Calculated properties

Compound & Case & Theory & Remark & Result \\
\hline
interstitial O near the interface of SiO$_{2}$ with Al$_{0.25}$Ga$_{0.75}$N of either polarity & 0.3 Å into the amorphous SiO2 from interface 2, the N face, (000-1), of Al0.25Ga0.75N against SiO2, bonded to 1 Ga + 1 O + 1 Si at charge +2, bonded to 1 Ga + 1 Si at charge -2 & DFT-HSE06 & one site in one model; its depth differs with its charge & net spin moment (charge state -1) 1 μB; length of the O atom's shortest bond, to Si (charge state -1) 1.649 Å; intrinsic atomic orbital (IAO) charge of the O atom (charge state -1) -0.48 e; largest Hirshfeld spin of one atom, on O (charge state -1) 0.87 μB \\
near-interface V_Si at SiO$_{2}$/relaxed Si$_{0.25}$Ge$_{0.75}$(001) & 2.4 Å into Si$_{0.25}$Ge$_{0.75}$ from interface no. 1, site having 2 Ge and 2 Si atoms as bonding partners & DFT-HSE06 & one site in one model & net spin moment (charge state 0) 0.00 μB; shortest distance across the vacancy, Si-Ge (charge state 0) 2.72 Å \\
C at the Si site near the SiO$_{2}$/polar 4H-SiC interfaces, model no. 3 & 1.6 Å deep in 4H-SiC from interface 2, SiO$_{2}$ on the (000$\bar{1}$) C face, 4-fold C-coordinated site & DFT-HSE06 & one site in one model & net spin moment (charge state -2) 0.00 μB; length of the C atom's shortest bond, to C (charge state -2) 1.577 Å; intrinsic atomic orbital (IAO) charge of the C atom (charge state -2) 0.07 e \\
a-SiOₓ with x = 1.75 and one extra Mo atom & charge state q = +1, arithmetic mean over cells & DFT-r2SCAN & the glass is a bond-switching model & net spin moment (at the start of migration) 5 μB; distance from Mo to its nearest atom (at the start of migration) 2.21 Å; strain energy of the glass (at the start of migration) 0.45 eV \\
Si dangling bond (backed by three Si) with B in place of the Si near the interface of nitrided SiO2 on Si(001) & z = 1.4 Å into Si, with z = 0 at interface 1 & DFT-HSE06 & one site in one model & net spin moment (charge state -1) 1 μB; length of the B atom's shortest bond, to Si (charge state -1) 1.998 Å; intrinsic atomic orbital (IAO) charge of the B atom (charge state -1) -0.72 e; largest Hirshfeld spin of one atom, on B (charge state -1) 0.43 μB \\
As on Al's site near the interface of Al2O3 on cation-terminated In0.5Ga0.5As(001) & 1.5 Å into the amorphous Al2O3 from interface 1, the upper cation-terminated (001) face of In0.5Ga0.5As against Al2O3, at a site bonded to 4 O & DFT-HSE06 & one site in one model & net spin moment (charge state -2) 0.00 μB; length of the As atom's shortest bond, to O (charge state -2) 1.733 Å; intrinsic atomic orbital (IAO) charge of the As atom (charge state -2) 1.28 e \\
Si dangling bond (backed by three Si) with added OH near the interface of SiO2 on Si0.75Ge0.25(001) strained to Si & Si$_{0.75}$Ge$_{0.25}$ side of interface 2, d = 0.8 Å & DFT-HSE06 & one site in one model; its depth differs with its charge & net spin moment (charge state 0) 0.00 μB \\
Si vacancy near the interface of pseudomorphic Si$_{0.5}$Ge$_{0.5}$ on Si(001) & 7.5 Å into the Si from interface 1, at a site bonded to 4 Si & DFT-HSE06 & one site in one model & net spin moment (charge state +2) 0.00 μB; shortest distance across the vacancy, Si-Si (charge state +2) 3.86 Å \\
one C atom on free-standing graphene with a divacancy rebuilt as three pentagons and three heptagons & at the transition state for passing through & rev-vdW-DF2 on r2SCAN+rVV10 geometries & bonds of the sheet break open; changing places with one of the sheet's atoms may be far easier & net spin moment 1 μB \\
N_O near the a-HfO$_{2}$/a-InGaZn$_{4}$O$_{7}$ interface & 4-coordinated site (all Hf) in amorphous HfO$_{2}$, 5.5 Å away from interface 2 & DFT-HSE06 & one site in one model & net spin moment (charge state 0) 1 μB; length of the N atom's shortest bond, to Hf (charge state 0) 2.120 Å; intrinsic atomic orbital (IAO) charge of the N atom (charge state 0) -0.68 e; largest Hirshfeld spin of one atom, on N (charge state 0) 0.64 μB \\
Si on Hf's site near the interface of monoclinic HfO2(001) on amorphous SiO2 & 0.4 Å into the monoclinic HfO2 from interface 2, at a site bonded to 7 O & DFT-HSE06 & one site in one model & net spin moment (charge state 0) 0.00 μB; length of the Si atom's shortest bond, to O (charge state 0) 1.606 Å; intrinsic atomic orbital (IAO) charge of the Si atom (charge state 0) 1.78 e \\
H interstitial near the amorphous HfO$_{2}$/monolayer WS$_{2}$ interface & depth 0.4 Å in 1L-WS$_{2}$ (from interface 1), 1 O neighbours at q = +1, 1 Hf neighbours at q = -1 & HSE06+D3(BJ) & one site in one model; its depth differs with its charge & net spin moment (charge state -1) 0.00 μB; length of the H atom's shortest bond, to Hf (charge state -1) 1.911 Å; intrinsic atomic orbital (IAO) charge of the H atom (charge state -1) -0.37 e \\
Cl-decorated V_O near the interface between the (100) face of orthorhombic Hf$_{0.5}$Zr$_{0.5}$O$_{2}$ and amorphous Al$_{2}$O$_{3}$ & at a depth of 0.0 Å in amorphous Al$_{2}$O$_{3}$ from interface 1 & DFT-HSE06 & one site in one model & net spin moment (charge state +2) 1 μB; length of the Cl atom's shortest bond, to Al (charge state +2) 2.412 Å; intrinsic atomic orbital (IAO) charge of the Cl atom (charge state +2) -0.09 e; largest Hirshfeld spin of one atom, on O (charge state +2) 0.77 μB \\
interfacial N dangling bond backed by two Al and one Ga, with F added, in Si$_{3}$N$_{4}$ on the polar faces of Al$_{0.25}$Ga$_{0.75}$N & 1.0 Å from the Si$_{3}$N$_{4}$/N-face Al$_{0.25}$Ga$_{0.75}$N(000$\bar{1}$) interface (interface 2), on the Al$_{0.25}$Ga$_{0.75}$N side & DFT-HSE06 & one site in one model; the passivant doesn't stay bonded at the defect; the defect moves or rebonds away from this site; its depth differs with its charge & net spin moment (charge state -2) 0.00 μB; length of the F atom's shortest bond, to Al (charge state -2) 1.873 Å; intrinsic atomic orbital (IAO) charge of the F atom (charge state -2) -0.54 e \\
interstitial Mn in amorphous Si$_{2}$N$_{2}$O & charge state q = 0, arithmetic mean over cells & DFT-r2SCAN & a learned potential made the glass; the guest binds to a flaw of the glass in some cells & net spin moment (at the start of migration) 4.3 μB; distance from Mn to its nearest atom (at the start of migration) 1.95 Å; strain energy of the glass (at the start of migration) 5.02 eV \\
near-interface O vacancy complexed with 2 H atoms at a-Al$_{2}$O$_{3}$/β-Ga$_{2}$O$_{3}$($\bar{2}$01) & 3.3 Å deep, β-Ga$_{2}$O$_{3}$ side of interface 1 & DFT-HSE06 & one site in one model; the passivant doesn't stay bonded at the defect & net spin moment (charge state +4) 0.00 μB \\
Zn_Hf near the a-HfO$_{2}$/a-InGaZnO$_{4}$ interface & 8-coordinated site (all O) in amorphous HfO$_{2}$, 0.5 Å away from interface 2 & DFT-HSE06 & one site in one model & net spin moment (charge state +1) 1 μB; length of the Zn atom's shortest bond, to O (charge state +1) 1.998 Å; intrinsic atomic orbital (IAO) charge of the Zn atom (charge state +1) 1.52 e; largest Hirshfeld spin of one atom, on O (charge state +1) 0.47 μB \\
one O atom on free-standing graphene with a single C vacancy whose 3 rim atoms are replaced by N & where it lands & RPBE-D3(0) on r2SCAN+rVV10 geometries & - & net spin moment 1 μB \\
interstitial H near the interfaces of the HfO$_{2}$/SiO$_{2}$ stack on Si(001) & SiO$_{2}$/Si(001) interface 1 (upper Si face), 1.3 Å into the a-SiO$_{2}$, bound to 1 Si in the +1 charge state and 1 Si in the -1 state & DFT-HSE06 & one site in one model & net spin moment (charge state -1) 0.00 μB; length of the H atom's shortest bond, to Si (charge state -1) 1.464 Å; intrinsic atomic orbital (IAO) charge of the H atom (charge state -1) -0.18 e \\
V_Ga near the interface of SiO$_{2}$ on the polar faces of GaN & 1.2 Å into the GaN from interface 2 (N-face (000$\bar{1}$) GaN against SiO$_{2}$), site bonded to 4 N & DFT-HSE06 & one site in one model; the defect moves or rebonds away from this site & net spin moment (charge state -3) 0.00 μB; shortest distance across the vacancy, N-N (charge state -3) 2.83 Å \\
regular Si atom (as a self-trapping site) near the interface of SiO2 on Si3N4 & 4-coordinated site (all N) in amorphous Si$_{3}$N$_{4}$, 5.4 Å away from interface 1 & DFT-HSE06 & one site in one model; the carrier is trapped on other atoms nearby & net spin moment (charge state -2) 0.00 μB \\
oxygen vacancy with 2 added fluorine atoms near the interface of Al$_{2}$O$_{3}$ deposited on 4H-SiC(0001) & in a-Al$_{2}$O$_{3}$ 0.8 Å from interface 1, the Si-face 4H-SiC(0001)/a-Al$_{2}$O$_{3}$ interface & DFT-HSE06 & one site in one model & net spin moment (charge state 0) 0.00 μB \\
V_Ge near the SiO$_{2}$/Si$_{0.5}$Ge$_{0.5}$(001) interface with Si$_{0.5}$Ge$_{0.5}$ coherently strained to Si & 4.9 Å into Si$_{0.5}$Ge$_{0.5}$ from interface no. 2, site having 2 Ge and 2 Si atoms as bonding partners & DFT-HSE06 & one site in one model & net spin moment (charge state 0) 0.00 μB; shortest distance across the vacancy, Si-Ge (charge state 0) 2.86 Å \\
one F atom on free-standing graphene with a divacancy whose 4 rim atoms each carry one H & at the transition state for permeation & rev-vdW-DF2 on r2SCAN+rVV10 geometries & the highest hop lies on one face, not in the crossing & net spin moment 0.88 μB \\
V_O near the a-La$_{2}$O$_{3}$/a-HfO$_{2}$ interface & 3-coordinated site (all Hf) in amorphous HfO$_{2}$, 5.2 Å away from interface 2 & DFT-HSE06 & one site in one model & net spin moment (charge state -1) 1 μB; shortest distance across the vacancy, Hf-Hf (charge state -1) 3.18 Å; largest Hirshfeld spin of one atom, on Hf (charge state -1) 0.40 μB \\
O dangling bond (backed by two Al) with F in place of the O near the interface of amorphous Al2O3 on monolayer MoS2 & at a depth of 2.1 Å in amorphous Al$_{2}$O$_{3}$ from interface 2 & HSE06+D3(BJ) & one site in one model & net spin moment (charge state 0) 0.00 μB; length of the F atom's shortest bond, to Al (charge state 0) 1.680 Å; intrinsic atomic orbital (IAO) charge of the F atom (charge state 0) -0.59 e \\
Mn_Mo + H adatom pair in a suspended 2H-MoSe$_{2}$ monolayer & - & DFT-HSE06 & the same atoms are lower as another defect; may be a broken-symmetry spin state; such sites, shapes and spins missed their lab check & net spin moment (charge +1) 1 μB; net spin moment (charge 0) 2 μB; net spin moment (charge -1) 3 μB; net spin moment (charge -2) 4 μB \\
lone Br atom on free-standing 2D h-BN with a 6-atom ring vacancy, the pore rim of 6 atoms each carrying one H & at the transition state for permeation & rev-vdW-DF2 on r2SCAN+rVV10 geometries & - & net spin moment 1 μB \\
O vacancy with added H and F near the interface of GeO2 on Ge(001) & at a depth of 0.4 Å in amorphous GeO$_{2}$ from interface 1 & DFT-HSE06 & one site in one model & net spin moment (charge state 0) 0.00 μB \\
In substituting for P near the interface between Al$_{2}$O$_{3}$ and In-terminated InP(001) & 7.8 Å into the InP from interface 2, the lower cation-terminated (001) face of InP against Al2O3, at a site bonded to 4 In & DFT-HSE06 & one site in one model & net spin moment (charge state -2) 0.00 μB; length of the In atom's shortest bond, to In (charge state -2) 2.643 Å; intrinsic atomic orbital (IAO) charge of the In atom (charge state -2) -0.44 e \\
interstitial O near the a-Al$_{2}$O$_{3}$/a-InGa$_{3}$Zn$_{2}$O$_{8}$ interface & depth 0.2 Å in a-Al$_{2}$O$_{3}$ from interface 1, q = +1: 1 Ga and 1 O neighbours, q = -2: 2 Ga and 1 Zn neighbours & DFT-HSE06 & one site in one model & net spin moment (charge state +1) 1 μB; length of the O atom's shortest bond, to O (charge state +1) 1.299 Å; intrinsic atomic orbital (IAO) charge of the O atom (charge state +1) -0.18 e; largest Hirshfeld spin of one atom, on O (charge state +1) 0.54 μB \\
N on O's site near the interface of amorphous Al2O3 on amorphous In3GaZn2O8 & 0.1 Å into the amorphous In3GaZn2O8 from interface 1, at a site bonded to 1 Al + 1 Ga + 1 In & DFT-HSE06 & one site in one model; its depth differs with its charge & net spin moment (charge state +3) 2 μB; length of the N atom's shortest bond, to O (charge state +3) 1.225 Å; intrinsic atomic orbital (IAO) charge of the N atom (charge state +3) -0.18 e; largest Hirshfeld spin of one atom, on N (charge state +3) 1.01 μB \\